Computed values

Crystal  Space group  Case  Method  Vacuum work function [eV]  expt.
Au₂Mn  #139  (001) slab, terminated by Au over Mn  r2SCAN meta-GGA  4.7  -
Zr₃C₂O  #12  (001) slab, terminated by CO₂ over 3 Zr  r2SCAN meta-GGA  6.2  -
BaRhIn3  Cmmm  (010) surface, ending in Ba over 2 In  r2SCAN meta-GGA  2.4  -
Sr3Ir4Sn4  I-43m  (110) surface, ending in half a plane of Sr over Sn  r2SCAN meta-GGA  2.6  -
MnW₃B₄  #25  (010) slab, terminated by W₂B₂ over WMnB₂  r2SCAN meta-GGA  4.8  -
C49-titanium disilicide  -  (001) slab, terminated by a half-occupied layer of TiSi₂ over TiSi₂  r2SCAN meta-GGA  4.6  TiSi2 (Fddd): work function 4 eV (approximate mid-value of reported values)
beta-Ta  P42/mnm  (100) surface, ending in Ta over 2 Ta  r2SCAN meta-GGA  3.9  Ta (bcc, Im-3m): work function 4.15 eV (single crystal, (100) face, thermionic emission)
La2Cu2GeSi  P-6m2  (0001) surface, ending in half a plane of La over CuSi  r2SCAN meta-GGA  1.8  -
MgCu2-type Fe₂Sc  -  (100) slab, terminated by 2 Fe over Sc  r2SCAN meta-GGA  3.9  -
GaInBa₂O₅  #74  (130) slab, terminated by a half-occupied layer of Ga over O  r2SCAN meta-GGA  4.6  -
Zn₃ZrMg  #63  (010) slab, terminated by Mg over Zn  r2SCAN meta-GGA  3.7  -
SmCu2In  Fm-3m  (100) surface, ending in 2 Cu over SmIn  r2SCAN meta-GGA  3.9  -
Sn₂RuLa₅  #55  (010) slab, terminated by La over Sn  r2SCAN meta-GGA  2.9  -
Mg₄CuO₅  #139  (001) slab, terminated by MgO over MgO, MgO and MgO  r2SCAN meta-GGA  4.5  -
Zn₃Ca₂Si  #69  (111) slab, terminated by 2 Zn over 2 Ca  r2SCAN meta-GGA  3.3  -
Zr6CuO  P-1  (010) surface, ending in Cu over Zr  r2SCAN meta-GGA  4.0  -